DFT results

Ag on Si's site in alpha-quartz SiO2 (P3221) (charge 0, spin 1/2, about C2 symmetry, nucleus: Ag with 4 O at 1.89 to 2.05 Å, part of the defect, 2.05 Å from the atom with the most spin) was studied in HSE06 (remark: HSE06, which gave the structure, may spread the hole too far), where its Voronoi spin population of the atom equals 0.100 electrons, its integrated s spin density inside the atomic PAW sphere equals -0.024 electrons, its p-projected spin magnetization within the atom's PAW sphere equals 0.010 electrons, its d-projected spin magnetization within the atom's PAW sphere equals 0.116 electrons and its Nf↑ − Nf↓ in the atom's PAW sphere equals 0.002 electrons. Mn replacing Hf (Mn_{Hf}) in m-hafnium oxide (charge 0, spin 3/2, about C1 symmetry, nucleus: Mn with 6 O at 1.84 to 2.16 Å, part of the defect and with the most spin) was studied in PBEsol on HSE06 geometries, where its Voronoi spin population of the atom equals 2.802 electrons. Within PBEsol on HSE06 geometries, Zr replacing Si (Zr_{Si}) in beta-silicon nitride (charge -1, spin 1/2, about Cs symmetry, nucleus: Si with 4 N at 1.65 to 1.75 Å, 3.06 Å from the atom with the most spin, mean of 2 alike) is found to have a Voronoi spin population of the atom of 0.013 electrons. Within HSE06, the Si–vacancy complex (Si_{C}–Vac_{C}) in 4H-silicon carbide (4H polytype, charge +1, spin 1/2, on the quasi-cubic site of C and the quasi-cubic site of C, about C1 symmetry, nucleus: Si with 3 C at 1.85 to 1.89 Å, 3.2 Å from the atom with the most spin) is found to have a Voronoi spin population of the atom of 0.171 electrons, an integrated s spin density inside the atomic PAW sphere of 0.010 electrons, a p-projected spin magnetization within the atom's PAW sphere of 0.053 electrons and a d-projected spin magnetization within the atom's PAW sphere of 0.006 electrons. The Ge–C complex (Ge_{Si}–C_{i}) in diamond cubic silicon (Fd-3m) (charge -1, spin 1/2, about Cs symmetry, nucleus: C with 3 Si at 1.76 to 1.80 Å, part of the defect, 1.76 Å from the atom with the most spin) was studied in HSE06, where its Voronoi spin population of the atom equals 0.014 electrons, its integrated s spin density inside the atomic PAW sphere equals 0.001 electrons and its p-projected spin magnetization within the atom's PAW sphere equals 0.005 electrons. Within r2SCAN on HSE06 geometries, the Si–O complex (Si_{Ga}–O_{i}) in monoclinic gallium oxide (charge 0, spin 1/2, on the Ga site with 4 O at a mean 1.84 Å, about C1 symmetry, nucleus: Si with 5 O at 1.69 to 1.76 Å, part of the defect, 1.7 Å from the atom with the most spin) (remark: this charge is never the stable one) is found to have a Voronoi spin population of the atom of -0.012 electrons. Within r2SCAN on HSE06 geometries, a vacancy of O in hexagonal La2O3 (P-3m1) (charge -1, spin 1/2, on the O site with 6 La at a mean 2.73 Å, about C3v symmetry, nucleus: La with 6 O at 2.34 to 2.73 Å, 6.13 Å from the atom with the most spin, mean of 3 alike) (remark: this charge is never the stable one; the defect's images may have set the spin's place) is found to have a Voronoi spin population of the atom of -0.004 electrons. Within PBEsol on HSE06 geometries, Al on Hf's site next to a vacancy of O in HfZrO4 (Pc) (polar orthorhombic phase, Hf and Zr in alternate (001) planes, charge 0, spin 1/2, on the O site with 2 Hf and 2 Zr at a mean 2.19 Å, about C1 symmetry, nucleus: Hf with 6 O at 2.03 to 2.21 Å, with the most spin) is found to have a Voronoi spin population of the atom of 0.251 electrons. A Si vacancy defect (Vac_{Si}) in Si2N2O (disilicon dinitride oxide) (Cmc21) (charge +1, spin 1/2, about C1 symmetry, nucleus: Si with 1 O at 1.62 Å and 3 N at 1.72 to 1.73 Å, 4.3 Å from the atom with the most spin) was studied in PBEsol on HSE06 geometries (remark: the state is in doubt), where its Voronoi spin population of the atom equals 0.000 electrons. Within PBEsol on HSE06 geometries, a Ge vacancy (Vac_{Ge}) in α-germanium (at the measured lattice, charge -2, spin 1, about C3v symmetry, nucleus: Ge with 3 Ge at 2.49 to 2.51 Å, with the most spin, mean of 3 alike) (remark: the ground state is unsure; probably depends on the cell's size; sensitive to the k-mesh) is found to have a Voronoi spin population of the atom of 0.155 electrons. A Zr self-interstitial (Zr_{i}) in monoclinic zirconia (P21/c) (charge +3, spin 1/2, about C1 symmetry, nucleus: Zr with 7 O at 2.01 to 2.36 Å and 1 Zr at 2.57 Å, 2.57 Å from the atom with the most spin) was studied in DD-PBE0 on HSE06 geometries, where its Voronoi spin population of the atom equals 0.331 electrons. A vacancy of Sn in rutile SnO2 (P42/mnm) (charge -3, spin 1/2, about C1 symmetry, nucleus: Sn with 6 O at 1.94 to 2.10 Å, 4.74 Å from the atom with the most spin) was studied in r2SCAN on HSE06 geometries, where its Voronoi spin population of the atom equals 0.000 electrons.